Simulation summary

rhombohedral Ca4NiO6 (R-3c) was studied in hybrid DFT (HSE06), where its computed widest band gap in the vicinity of the Fermi level equals 2.948 eV and its computed E_gap (HOMO-LUMO) equals 2.948 eV.